Simulation summary

At the r2SCAN+rVV10 level, the (11-1) surface of Cu2Ga2Te3S in C2 shows a surface formation energy of 0.5 J/m^2.

At the DFT-r2SCAN level, a (011) slab of β-NaFeO2-type lithium indium disulfide shows a surface formation energy of 0.6 J/m^2.